Compound	Case	Functional	Remark	Defect charge q stable over the whole GaAs bandgap [e]
As vacancy with extra N near the As-terminated GaAs(001)/Al2O3 interface	0.7 Å into the GaAs from its upper (001) interface with Al2O3, arsenic-terminated (interface 1)	DFT-HSE06	one site in one model; shallow levels aren't counted	0.00